{"compound": "(101) face of α-cristobalite (SiO₂) bearing 4.9 single silanols (≡Si–OH) per square nanometre", "system": "reaction O-Si(SiCl3)(OH)2* + H2O → O-Si(OH)3* + SiHCl3 (co-reactant's ligand exchange; following O-H* + Si2Cl6 → O-Si(SiCl3)Cl2* + HCl and then O-Si(SiCl3)Cl2* + H2O → O-Si(SiCl3)Cl(OH)* + HCl and then O-Si(SiCl3)Cl(OH)* + H2O → O-Si(SiCl3)(OH)2* + HCl; the grafted Si is bonded to one O of the surface; SiCl3 = trichlorosilyl), lateral cell size 1.63 nm²", "method": "transition-state theory on HSE06-D3(BJ)//r²SCAN+rVV10 with a CCSD(T) cluster correction", "remark": "r2SCAN+rVV10 missed its lab check on barriers; a higher saddle may lie on the way", "log10 of the reaction rate per free site (s⁻¹) from the gas phase at 1 Torr and 100 °C": -6.6, "log10 of the reaction rate per free site (s⁻¹) from the gas phase at 1 Torr and 200 °C": -5.0, "log10 of the reaction rate per free site (s⁻¹) from the gas phase at 1 Torr and 300 °C": -3.9, "log10 of the reaction rate per free site (s⁻¹) from the gas phase at 1 Torr and 400 °C": -3.2, "base-10 log of the elementary-step rate constant, in s⁻¹, from the adsorbed initial state at 100 °C": -5.6, "base-10 log of the elementary-step rate constant, in s⁻¹, from the adsorbed initial state at 200 °C": -2.0}
{"compound": "amorphous Al₂O₃ with 7.2×10¹⁴ F atoms/cm²", "system": "ligand transfer F* + NbCl5 → Cl* + NbFCl4, which hands Cl to a top Al atom (originally bonded to 2 O and 2 F), A = 1.11 nm² per surface cell", "method": "transition-state theory on HSE06-D3(BJ)//r²SCAN+rVV10", "remark": "r2SCAN+rVV10 missed its lab check on barriers; a higher saddle may lie on the way; one patch of a glass that a learned potential made; the products lie above the transition state; the surface is metastable, as it has a lower form", "log10 of the kinetic constant in s⁻¹ for the adsorbed molecule passing over the barrier at 150 °C": 4.4, "log10 of the kinetic constant in s⁻¹ for the adsorbed molecule passing over the barrier at 250 °C": 6.0, "log10 of the kinetic constant in s⁻¹ for the adsorbed molecule passing over the barrier at 350 °C": 7.1}
{"compound": "amorphous-phase Ga₂O₃", "system": "Ga atom (bonded to 4 O; to 5 O without the defect; 2.27 Å from the defect) at an O vacancy holding two H (charge +2; as one H on metal and a hydroxyl; the missing O was bonded to 3 Ga; nearest metals Ga at 1.9 Å, Ga at 2.3 Å, Ga at 2.5 Å, Ga at 2.7 Å and Ga at 2.9 Å)", "method": "DFT (r2SCAN)", "remark": "not checked against measurements; a learned potential made the glass; without the cell's charged background, about 0.2 eV higher per unit of positive charge; with the core hole its sign may differ", "initial-state Ga 1s binding energy relative to the average for gallium in the defect-free film [eV]": 0.47, "initial-state Ga 1s core-level binding energy shift relative to the same atom in the defect-free structure [eV]": 0.48}
{"compound": "HfZrO4", "space_group": "Pc", "system": "La on Hf's site next to Si on Hf's site, polar orthorhombic phase, Hf and Zr in alternate (001) planes, charge 0, spin 1/2, about C1 symmetry, nucleus: Zr with 7 O at 2.05 to 2.26 Å, 2.26 Å from the atom with the most spin", "method": "hybrid DFT (HSE06)", "remark": "a lower, rearranged state exists; the isotropic part lacks core polarization", "⁹¹Zr anisotropic hyperfine coupling constant b (A∥ = a + 2b) [MHz]": 0.45}
{"compound": "dinickel silicide", "space_group": "Pnma, No. 62", "system": "vacancy-assisted Ag migration, Ni sublattice, paired with V_Ni, lattice parameters b < a < c, rich limits at the elemental references or the onset of spontaneous vacancy formation, other compounds not considered", "method": "DFT (r2SCAN)", "remark": "this method missed its lab check; diffusion in real samples may be far faster", "activation energy of diffusion with equilibrium vacancies, Ni-rich [eV]": 2.21, "activation energy of diffusion with equilibrium vacancies, Si-rich [eV]": 1.42}
{"compound": "HfSiO4", "space_group": "I41/amd", "system": "N on O's site next to N on O's site, charge -1, spin 1/2, about C1 symmetry, nucleus: N with 1 Si at 1.70 Å and 2 Hf at 2.14 to 2.24 Å, part of the defect and with the most spin", "method": "PBEsol on HSE06 geometries", "remark": "this charge is never the stable one", "isotropic hyperfine parameter A_iso of ¹⁴N [MHz]": 14.7, "¹⁴N anisotropic hyperfine constant b (A∥ = a + 2b) [MHz]": 27.8, "¹⁴N NQCC [MHz]": 4.34, "∫(ρ↑ − ρ↓) dV over the atom's Voronoi cell [electrons]": 0.614}
{"compound": "B-diniobium pentoxide", "space_group": "C2/c, No. 15", "system": "O-site Br (Br_O), occupying 4e with 2 Nb neighbours at an average 1.93 Å", "method": "hybrid DFT (HSE06)", "remark": "the host's gap is unsure; this method missed its lab check", "donor level (+1/0) above E_v [eV]": 3.86, "donor level (+1/0) below E_c [eV]": 0.22}
{"compound": "clean c-TaN(100) with a distorted structure", "system": "Al atom (bonded to 3 C, and to N of the surface) of intact adsorbed AlEt3, surface concentration Γ = 0.65 nm⁻²", "method": "RPBE ΔSCF on r²SCAN+rVV10 geometries", "remark": "its lab check passed, but had no case like this; the thin slab distorts; the surface is metastable, as it has a lower form; the slab is probably too thin, so it may be 0.4 eV off; its calibration, in a metal, may not carry over", "E_B(Al 2p3/2) (E_F = 0, calibrated to one experimental line) [eV]": 73.47}